Simulation summary

crystal & symmetry & case & theory & remark & result \\
\hline
ordered Cd0.875Zn0.125Te & F-43m & nickel incorporated on the zinc sublattice (NiZn) & DFT-HSE06 & - & acceptor ionization energy (-/0) 1.03 eV; (-/0) thermodynamic transition level below the conduction band edge 0.57 eV \\
BeAl2SiN4 & I-42m & self-trapped electron & DFT-r2SCAN & no self-trapped carrier was found & self-trapping energy 0.00 eV \\